First-principles data

4H-Ge, (0001) surface plane, 6.7 Å thick hydrogen-passivated film by RPBE → calculated bandgap energy 0.57 eV
CsRbLiInCl6 (F-43m) by MACE-MPA-0 (machine-learned potential) → formation energy -1.76 eV atom⁻¹
cubic SrTiO3 (Pm-3m), neutral native O interstitial (O_i), 40 atoms per supercell by DFT-LDA → cell spin magnetic moment 2 μB
zinc-blende Si0.5Ge0.5 by PBE0@PBE → calculated bandgap energy 1.69 eV; vs measured: Si0.5Ge0.5 (alloy, amorphous): optical gap 1.43 eV (film, hydrogenated a-Si,Ge:H, about 50 at.% Ge, magnetron sputtered, Tauc plot)
TiTaC2 (R-3m), (10-10) surface plane, 4.5 Å thin film by DFT (PBE) → electronic DOS in a window of about ±0.2 eV centered on the Fermi energy 0.719 states/eV per atom
CoBr3 (P63/mcm) by rev-vdW-DF2 → density 4.911 g/cc, mean nearest-neighbour distance 2.394 angstrom, unit-cell edge length a 6.281 angstrom, lattice parameter c 5.911 angstrom, average distance from Br to its 2 nearest neighbors 2.394 angstrom
ordered KCl0.5I0.5 (R-3m), (11-20) surface plane, 11.4 Å thin film by SCAN → electron affinity 1.12 eV
Ti8C5 (R-3m), neutral Ti monovacancy (V_Ti) (3-fold site), carbon-rich, 26 atoms/cell by DFT (PBEsol) → defect formation enthalpy ΔHf 3.56 eV
CoNi2Al3 (Cmmm) by DFT (PBE) → electronic DOS in a window of about ±0.2 eV centered on the Fermi energy 0.597 states/eV per atom
AlInSb2 (P4/mmm) by PET-OMat-S (machine-learned potential) → alloy formation enthalpy from the Fm-3m parent compounds InSb and AlSb 41.26 meV atom⁻¹
Ge3N4 (I-43d), neutral F at an interstitial site (F_i), 28 atoms per supercell by B3LYP → calculated largest spacing between adjacent energy levels near the Fermi level 2.669 eV, calculated HOMO-LUMO energy gap ΔEHL 0.000 eV, cell spin magnetic moment 1 μB, highest spin magnetic moment among all atomic sites 0.113 μB
LiOH (P4/nmm), isolated sheet, 4 monolayers by PBEsol+D3(BJ) → ionization potential (IP) 4.82 eV
ZrS2 (P63/mmc), sheet, 2 layers by PBE+D3(BJ) → mean nearest-neighbour distance 2.575 angstrom, vertical height h between the lowest and highest atoms 9.183 angstrom, average interlayer spacing 6.037 angstrom
SnGeSiN4, (100)-oriented slab, thickness t ≈ 14 Å (ordered-cell indices), Pb substitution at the outermost Sn sites by DFT (PBE) → ionization potential (IP) 5.18 eV
Hf2TiVO8 (P2/m), neutral vanadium-on-Hf antisite defect, 24 atoms per supercell by r2SCAN+rVV10 → cell spin magnetic moment 3 μB, highest spin magnetic moment among all atomic sites 1.054 μB
HfTiO4 (I-4m2), (100) surface, 5.8 Å film by optB88-vdW (remark: doubtful: it includes the strain energy of another functional's geometry) → surface energy per unit area 1.04 J m-2